* 4H-silicon carbide (P6_3mc, hexagonal), niobium incorporated on the silicon sublattice, 4H polytype, charge 0, spin 1/2, on the quasi-cubic site of Si, about C1 symmetry, nucleus: Nb with 4 C at 2.02 to 2.12 Å, part of the defect and with the most spin: DD-PBE0 on HSE06 geometries (remark: transition-metal guests' couplings missed their lab check; not fully relaxed; the orbital term is left out, and may be large) anisotropic hyperfine constant b of ⁹³Nb (A∥ = a + 2b) -71.3 MHz